When an O vacancy near the interface of monoclinic HfO2(001) on amorphous SiO2 (6.2 Å into the amorphous SiO2 from interface 1) is calculated with HISS (remark: one site in one model; a metastable level in HSE06; the same calculation in HSE06 missed its lab check), the trap energy above the monoclinic HfO2 valence band, +1/0 transition is 1.70 eV.